First-principles data

## oxygen interstitial close to the amorphous HfO₂/amorphous In₂O₃ interface, a-In₂O₃ side, 6.8 Å from interface 1, nearest neighbors 1 In and 2 O (q = +2), 4 In (q = -2)
HSE results
remark: one site in one model; a metastable level; the glass itself may hold the carrier; the defect moves or rebonds away from this site; this method missed its lab check
defect level (+1/0) above E_V of a-In₂O₃: 1.14 eV
trap level (+1/0) below E_C of a-In₂O₃: 0.90 eV
defect level (+1/0) above E_V of a-HfO₂: 1.37 eV
trap level (+1/0) below E_C of a-HfO₂: 4.18 eV